SnSi5C6 [Cm] ((001) in-plane biaxial strain of -2%) was studied in GFN1-xTB (tight binding) (remark: doubtful), where its average electron effective mass equals 0.42 m_0. Within revPBE, MgAl2O4 [R3m] (-1.5% biaxial strain in the (0001) plane) is found to have an average electron effective mass of 0.39 m_0. Within revTPSS, NbTaN2 [C2] (-3.6% axial strain in the [100] direction) (remark: doubtful) is found to have an average electron effective mass of 0.47 m_0. 6H-zinc selenide was studied in DFT (PBEsol), where its average electron effective mass equals 0.09 m_0. In the lab, ZnSe (zincblende, F-43m) shows an electron mass of 0.14 m_e (300 K). Within DFT (LDA), Al2Ga2P3As [Pm] ((100) in-plane biaxial strain of +1.2%) is found to have an average electron effective mass of 0.11 m_0. Within revPBE, CdRh2O4 [Fd-3m] is found to have an average electron effective mass of 0.55 m_0. Ga3InN4 [P3m1] was studied in WC, where its average electron effective mass equals 0.11 m_0. Zn2MgS3 [Imm2] was studied in DFT (PBEsol), where its average electron effective mass equals 0.20 m_0. TlScCs2Cl6 [Fm-3m] ((001) in-plane biaxial strain of +1.6%) was studied in DFT (PBE) (remark: doubtful), where its average electron effective mass equals 1.82 m_0. Within vdW-DF2, Ge3Si3N8 [R3] is found to have an average electron effective mass of 0.42 m_0. BaSrZr2O6 [Amm2] was studied in DFT (PBEsol), where its average electron effective mass equals 0.53 m_0. V3GeTe5Se [Fmm2] (+3% shear deformation between [010] and [001]) was studied in DFT (PBE), where its average electron effective mass equals 0.50 m_0. Sc2Se2Te [R3m] was studied in MS2, where its average electron effective mass equals 0.45 m_0. Within DFT (PBE), Al6P5As [Pmm2] is found to have an average electron effective mass of 0.32 m_0. GeSn3S5Se3 [Pm] (+1.6% equibiaxial strain in (001), other strain components zero) was studied in DFT (LDA) (remark: doubtful), where its average electron effective mass equals 0.13 m_0. Within DFT (PBE), carbon dioxide [P3_221] (under 5 GPa) is found to have an average electron effective mass of 1.12 m_0.